Simulation summary

We ran r2SCAN on orthorhombic LiIr3 (#44) (remark: not checked against measurements) and found that its Li s-orbital share of the PDOS at E_F is 1 %, its Li p contribution to the projected density of states at the Fermi level is 1 %, its Ir s-orbital share of the PDOS at E_F is 3 %, its Ir p contribution to the projected density of states at the Fermi level is 4 % and its percentage Ir d character of the projected density of states at the Fermi level is 90 %.